Crystal, Symmetry, System, Theory, Remark, Computed band gap Eg [eV], measured
Hf2TiSiO8, I-4m2, -, DD-r2SCANH, -, 6.5, -
Rb2InBiI6, R-3, -2.4% biaxial strain in the (11-20) plane, HISS+SOC, doubtful: the gap is so narrow that the bands may be crossed or inverted, 0.1, -
Al6Si5, R-3c, -, GGA-PBEsol, -, 0.5, -
InGa4P5, R3m, +1% uniaxial strain along [0001], optB88-vdW, -, 0.9, -
La2PtRhP2, P-6m2, -, GGA-PBEsol, -, 0.0, -
W3Si2Ge4, C2, -, r²SCAN, -, 0.0, -
CsRb2Ir3Te6, Cm, -, HSE, -, 1.5, -
LaHfAs2, R-3m, -, GGA-PBEsol, -, 0.0, -
Au6InSn, P-6m2, -, r2SCAN+SOC, -, 0.0, -
Li5PS, P4/mmm, -0.8% uniaxial strain along [001], DSH, -, 2.6, -
SnS2, R-3m, +4.5% uniaxial strain along [1-100], rVV10, -, 0.7, SnS2 (P-3m1): band gap = 2.2 eV (n-type)
Ca2MgO3, Immm, -, CAM-B3LYP, -, 9.1, -